Computed values

formula & space group & method & bulk modulus [GPa] \\
\hline
BiSbBr6 & #5 & LDA & 16 \\